Calculated properties

According to DFT-LDA, H2As2ZrO6 (P-3m1) has an electron effective mass m* of 0.68 mₑ.
At the r²SCAN level, monoclinic Sc4InAlN6 (C2/m, no. 12) shows an electron effective mass m* of 0.43 mₑ.
At the GGA-PBEsol level, monoclinic Sr2ZrTiO6 (Pm, no. 6) shows an electron effective mass m* of 1.04 mₑ.
At the GGA-PBEsol level, orthorhombic K3AuO2 (Ibam, no. 72) shows an electron effective mass m* of 1.07 mₑ.
According to r2SCAN+D3(BJ)-ATM, monoclinic Bi2Ge2O7 (C2/m, no. 12) has an electron effective mass m* of 0.49 mₑ.
At the GGA-PBEsol level, rhombohedral SrLa2TiO6 (R-3, no. 148) (remark: doubtful) shows an electron effective mass m* of 1.85 mₑ.
At the HISS level, tetragonal SbTaO4 (I41/a, no. 88) shows an electron effective mass m* of 0.82 mₑ.
According to GLLB-SC, MgTl2SiSe4 (I-42m) has an electron effective mass m* of 0.35 mₑ.